{"compound": "Si dangling bond backed by N_2O, with added Cl, in the interface region of Si2N2O on a Si(001) substrate", "system": "within non-crystalline Si2N2O, 3.5 Å from interface no. 1", "method": "HISS", "remark": "one site in one model; the site was built around H, so may be tight; a lower structure may be missing; not checked against measurements", "passivation reaction energy (negative if exothermic) exchanging atoms with Cl2 molecules (Fermi level at mid-gap of Si) [eV]": -2.41, "passivation reaction energy (negative if exothermic) from HCl, releasing 1/2 H2 (Fermi level at mid-gap of Si) [eV]": -1.40}
{"compound": "Si dangling bond (backed by two O and one Si) with added Cl near the interface of SiO2 on Si(111)", "system": "within non-crystalline SiO2, 1.4 Å from interface no. 1", "method": "HISS", "remark": "one site in one model; the site was built around H, so may be tight; a lower structure may be missing; not checked against measurements", "passivation reaction energy (negative if exothermic) exchanging atoms with Cl2 molecules (Fermi level at mid-gap of Si) [eV]": -3.31, "passivation reaction energy (negative if exothermic) from HCl, releasing 1/2 H2 (Fermi level at mid-gap of Si) [eV]": -2.29}
{"compound": "a Si dangling bond (backed by three Si) with added Cl near the interface of HfSiO4 on Si(001)", "system": "0.7 Å into the Si from interface 1, the upper (001) face of Si against HfSiO4", "method": "HISS", "remark": "one site in one model; the site was built around H, so may be tight; a lower structure may be missing; not checked against measurements", "passivation reaction energy (negative if exothermic) exchanging atoms with Cl2 molecules (Fermi level at mid-gap of Si) [eV]": -2.20, "passivation reaction energy (negative if exothermic) from HCl, releasing 1/2 H2 (Fermi level at mid-gap of Si) [eV]": -1.18}